Simulation summary

We ran DFT (r2SCAN) on Be on B's site next to Be on B's site in BN in F-43m (charge 0) (remark: such values missed their lab check, which had only other elements; the ground state's spin is unsure) and found that its ΔE_B(B 1s) relative to the perfect crystal (initial state, mean of 2 atoms 2.2 Å from the defect centre) is -0.52 eV, its initial-state B 1s BE shift vs. pristine bulk (one atom, 2.9 Å from defect center) is -0.35 eV, its ΔE_B(B 1s) relative to the perfect crystal (initial state, mean of 3 atoms 3.3 Å from the defect centre) is -0.28 eV and its initial-state B 1s BE shift vs. pristine bulk (one atom, 3.4 Å from defect center) is -0.28 eV.
We ran DFT (r2SCAN) on the Si–As complex (Si(B)–As(B)) in cubic BAs in F-43m (defect charge of -1) (remark: such values missed their lab check, which had only other elements; one k-point can split like atoms by about 0.3 eV) and found that its initial-state B 1s BE shift vs. pristine bulk (one atom, 5.3 Å from defect center) is -0.44 eV.